Crystal, Space group, System, Functional, Result, experimental value
27R-SiC, R3m, -3% uniaxial strain along [1-100], r2SCAN0, theoretical energy gap 3.52 eV, "unstrained SiC (hexagonal, P63mc): band gap = 3.0 eV (293 K)"
PtSiGe, Pmn21, -, DFT-r2SCAN, heat of formation -0.38 eV/atom, -